DFT results

When an Au atom occupying a Hf lattice site in tetragonal perovskite SrHfO3 (1-in-8 replacement) is calculated with r²SCAN, the lattice constant a is 5.755 Å, the lattice constant c is 8.237 Å, the mean distance from the doped site to its 6 nearest neighbours is 2.086 Å and the change in volume per atom is -0.246 %.
We ran GGA-PBEsol on Mn2CoAl3 (P4/mmm) and found that its lattice constant a is 2.767 Å and its lattice constant c is 9.592 Å.
When Rb2TiF5 (Immm) is calculated with r²SCAN, the lattice constant a is 4.110 Å, the lattice constant b is 6.219 Å, the lattice constant c is 11.71 Å, the density is 3.482 g/cm³, the mean distance to the nearest neighbour is 2.170 Å and the shortest distance between two atoms is 1.955 Å.
When Ti4CoAl3 (Cm, No. 8) is calculated with GGA-PBEsol, the lattice constant a is 10.58 Å, the lattice constant b is 2.997 Å, the lattice constant c is 9.087 Å, the density is 4.560 g/cm³, the mean distance to the nearest neighbour is 2.597 Å and the mean distance from Co to its 12 nearest neighbours is 2.706 Å.
We ran r2SCAN+D3(BJ) on Hf2S2SeTe (Pm, No. 6) and found that its lattice constant a is 6.273 Å, its lattice constant b is 3.735 Å, its lattice constant c is 6.465 Å, its density is 6.880 g/cm³, its mean distance to the nearest neighbour is 2.610 Å and its mean distance from Hf to its 6 nearest neighbours is 2.653 Å.
When MgZnTe2 (I-42d) is calculated with HSE06, the lattice constant a is 6.324 Å, the lattice constant c is 12.54 Å, the density is 4.567 g/cm³, the mean distance to the nearest neighbour is 2.702 Å and the shortest distance between two atoms is 2.671 Å.
When Mg4Ac8Ni4O23N (P4mm, No. 99) is calculated with r²SCAN, the lattice constant a is 7.823 Å and the lattice constant c is 7.828 Å.
When a Hg atom occupying a Zn lattice site (site 2 of 4) in 8H-ZnS (with 3.12% mercury) is calculated with HSE06, the lattice constant a is 3.847 Å, the lattice constant c is 25.14 Å, the mean distance from the doped site to its 4 nearest neighbours is 2.506 Å and the change in volume per atom is 0.861 %.
When a Bi atom occupying a Mg lattice site in rocksaline MgMoN2 (1-in-8 replacement) is calculated with r²SCAN, the lattice constant a is 2.955 Å, the lattice constant c is 10.69 Å, the mean distance from the doped site to its 6 nearest neighbours is 2.313 Å and the change in volume per atom is 4.816 %.
When a Zn atom occupying an Au lattice site (site 2 of 2) in SrAuAs (P-6m2, No. 187) (1-in-12 replacement) is calculated with r²SCAN, the lattice constant a is 4.463 Å, the lattice constant c is 12.93 Å, the mean distance from the doped site to its 3 nearest neighbours is 2.515 Å and the change in volume per atom is -0.197 %.
When Hf3IrAl3Si2 (P31m) is calculated with r²SCAN, the lattice constant a is 6.563 Å and the lattice constant c is 3.971 Å.
When a Ge atom occupying a Sb lattice site (6-fold site) in Sb4Te3 (R-3m, No. 166) (1-in-28 replacement) is calculated with r²SCAN, the lattice constant a is 4.296 Å, the lattice constant c is 43.50 Å, the mean distance from the doped site to its 6 nearest neighbours is 3.039 Å and the change in volume per atom is -0.717 %.
We ran r²SCAN on Y5S6 (C2/m, No. 12) and found that its lattice constant a is 6.767 Å, its lattice constant b is 11.70 Å, its lattice constant c is 6.739 Å, its density is 4.206 g/cm³, its mean distance to the nearest neighbour is 2.743 Å and its β of the conventional cell is 109.5 °.
We ran r²SCAN on an Al atom occupying an In lattice site (site 2 of 2) in InGaSb2 (Pmn2_1, No. 31) (1-in-8 replacement) and found that its lattice constant a is 4.466 Å, its lattice constant b is 17.96 Å, its lattice constant c is 6.289 Å, its mean distance from the doped site to its 4 nearest neighbours is 2.697 Å and its change in volume per atom is -1.111 %.
When Mn substituting for Fe in FeAsO4 (C2) (1 in 4) is calculated with GGA-PBEsol, the lattice constant a is 7.645 Å, the lattice constant b is 7.112 Å, the lattice constant c is 5.401 Å, the mean distance from the doped site to its 4 nearest neighbours is 1.857 Å and the change in volume per atom is -5.304 %.
We ran r²SCAN on a Pt atom occupying a Ni lattice site (6-fold site) in BaCaNi4Ge2 (P-6m2, No. 187) (1-in-16 replacement) and found that its lattice constant a is 4.116 Å, its lattice constant c is 10.47 Å, its mean distance from the doped site to its 6 nearest neighbours is 2.531 Å and its change in volume per atom is 1.232 %.